Simulation summary

formula; case; method; remark; ΔE_rxn per surface charge pair for bare slab + HF → modified slab + H2O [eV]
free-standing (101) slab of polar orthorhombic (Pca21) HfO2 with 12 cation layers; c as polar axis, F⁻ bound to the positive polar surface and F on O sites of the negative one, areal density 1 per 36 Å² each; LDA on r2SCAN+rVV10 geometries; "not checked against measurements; the bare film is only metastable"; -4.950